Ga5AlP5Sb in Pmm2, neutral missing Ga atom (site 2 of 5), 24-atom cell by GGA-PBEsol (remark: doubtful) → total spin moment per cell 0.223 Bohr magnetons, maximum local spin moment 0.029 Bohr magnetons
KTlTe2 in I4/mcm, Sb at the Te position, 1 in 16 by r2SCAN0 → total spin moment per cell 1 Bohr magnetons, maximum local spin moment 0.483 Bohr magnetons
Rb2SeF4Br2 in I4/mmm, Ba substituting for Rb, 1 in 8 by mBEEF (remark: doubtful) → total spin moment per cell 0.333 Bohr magnetons, maximum local spin moment 0.050 Bohr magnetons
strontium orthostannate in P42/ncm, Lu at the Sn position, 1 in 4 by PBEsol+D3 → total spin moment per cell 0.999 Bohr magnetons, maximum local spin moment 0.208 Bohr magnetons
jimboite (Mn3B2O6), As at the O position (site 2 of 2), 1 in 24 by LDA (remark: not the ground state) → total spin moment per cell 59 Bohr magnetons, maximum local spin moment 4.843 Bohr magnetons
Fr4ZnP2 in R-3m, neutral P-on-Zn antisite, 28-atom cell by GGA-PBEsol (remark: doubtful: the moment doesn't fit the electron count, so bands are partly filled on this k-mesh) → total spin moment per cell 2.75 Bohr magnetons, maximum local spin moment 0.426 Bohr magnetons
Hf4S3Se5 in Pm, neutral missing Se atom (site 2 of 5), 24-atom cell by optB88-vdW (remark: doubtful: the moment doesn't fit the electron count, so bands are partly filled on this k-mesh) → total spin moment per cell 1.732 Bohr magnetons, maximum local spin moment 0.410 Bohr magnetons
GaAl6N7 in Imm2, C substituting for N (site 1 of 4), 14.3% C by revTPSS (remark: doubtful) → total spin moment per cell 0.250 Bohr magnetons, maximum local spin moment 0.072 Bohr magnetons